crystal; space group; case; functional; remark; result
MoSe1.727Te0.273; R3m; random alloy; r2SCAN+rVV10; -; formation energy -0.69 eV/atom
ZnAs2; P43212; Zn vacancy; r2SCAN with HSE06 band edges; further charges may be stable; "transition level above valence band (0/-1) 0.22 eV; transition level below conduction band (0/-1) 1.51 eV; transition level above valence band (-1/-2) 0.49 eV; transition level below conduction band (-1/-2) 1.25 eV"